DFT results

LaP$_{5}$O$_{14}$ (space group P2$_{1}$/c) was studied in r²SCAN, where its atomic volume equals 13 A^3/atom.

Within r²SCAN, the (010) Sr$_{2}$SnMoO$_{6}$ surface (space group P2$_{1}$/c) (terminated by half a layer of O, with half a layer of O and Sr$_{2}$SnMoO$_{2}$ beneath) is found to have a local magnetic moment of the topmost Mo atoms of 0.00 Bohr magnetons.

$\mathrm{V_{Si}}$ (q = 0) in YPd$_{2}$Si$_{2}$ (space group I4/mmm) (Si-rich regime) was studied in r²SCAN, where its formation energy E$_{f}$ equals 2.3 eV.

The (100) surface of half-Heusler YPdSb (space group F-43m) (ending in YSb over Pd, from the bulk band edges) was studied in r²SCAN, where its EA equals 3.1 eV.